First-principles data

r²SCAN run on Sr3Ga2ON2 (I4/mmm) finished: total magnetic moment per atom = 0.00 μB per atom
r²SCAN+rVV10 run on KBF4 (I-42m) finished: total magnetic moment per atom = 0.00 μB per atom
r²SCAN+rVV10 run on SrV2O6 (Pnma) finished: total magnetic moment per atom = 0.00 μB per atom
r²SCAN run on K2InAlS4 (I-4) finished: total magnetic moment per atom = 0.00 μB per atom
GGA-PBEsol run on PdAg2Cd (I4/mmm) finished: total magnetic moment per atom = 0.00 μB per atom
r²SCAN run on Hf3Ir (I-42m) (remark: the magnetic order is undecided) finished: total magnetic moment per atom = 0.06 μB per atom
HSE run on KLiTiO3 (C2/c) finished: total magnetic moment per atom = 0.00 μB per atom
r²SCAN+rVV10 run on KNaH2 (I-4m2) finished: total magnetic moment per atom = 0.00 μB per atom
r²SCAN run on cubic perovskite CaSnO3 (Pm-3m) finished: total magnetic moment per atom = 0.00 μB per atom
optB86b-vdW run on CuC2N3 (Cmcm) finished: total magnetic moment per atom = 0.00 μB per atom
r²SCAN run on Sc4Ru7Ge6 (Im-3m) finished: total magnetic moment per atom = 0.00 μB per atom
optB88-vdW run on RbLiSn2P2 (P-3m1) finished: total magnetic moment per atom = 0.00 μB per atom